DFT results

1. PbBr2 (P42/mnm): PBEsol lattice parameter along the a axis 7.048 angstrom, cell length c 4.510 angstrom, D_calc 5.441 g/cm³, ⟨dNN⟩ 2.998 angstrom, shortest nearest-neighbor distance 2.998 angstrom; vs expt.: PbBr2 (Pnma): density 6.66 g/cm³
2. CuO, 2D sheet: PBEsol (remark: doubtful) lattice parameter along the a axis 3.829 angstrom